Computed values

compound  method  remark  transition-state energy relative to the adsorbed reactant [eV]
reaction MoCp2* → Mo(cyclo[CCHCHCHCH])(Cp)* + H* on Mo(321)  optB88-vdW//rev-vdW-DF2  the same calculation in rev-vdW-DF2 missed its lab check  0.53
the reaction Al(CH2CHCH2)(N(CH3)2)* → Al(CH2CHCH2)* + N(CH3)2* on Al/Ni-terminated NiAl(110)  rev-vdW-DF2  this method missed its lab check; the saddle has no imaginary mode on a rigid slab  1.00
CO₂_ads → CO_ads + O_ads on silicon-terminated TaSi₂(101̄2)  rev-vdW-DF2  this method missed its lab check; the surface itself rearranges  0.50
CH₂CHCCH₂* → CH₂CCHCH* + H* on Ru(101̄5)  RPBE//rev-vdW-DF2  -  0.55
reaction step Ta(NH₃)F₃(ad) → Ta(NH₂)(HF)F₂(ad) over ε-TaN(101̄1) with nitrogen termination  r²SCAN+rVV10//rev-vdW-DF2  the same calculation in rev-vdW-DF2 missed its lab check; the saddle has no imaginary mode on a rigid slab; a lower path, on which other bonds change too, may exist  2.15
reaction Mo((CH3)3CN)2(NH)* → Mo((CH3)3CN)2N* + H* on Mo/N-terminated β-Mo2N(001)  r²SCAN+rVV10//rev-vdW-DF2  the same calculation in rev-vdW-DF2 missed its lab check; the program warned about an electronic state  1.22
Ru–ligand bond scission in Ru(CH₃C(O)CC(CH₃)O)* forming Ru* and CH₃C(O)CC(CH₃)O* on RuAl(100) with Al termination  RPBE//rev-vdW-DF2  -  0.64
the reaction SiCl* → Cl* + Si* on Si-terminated hexagonal MoSi2(10-11)  optB88-vdW//rev-vdW-DF2  the same calculation in rev-vdW-DF2 missed its lab check  0.70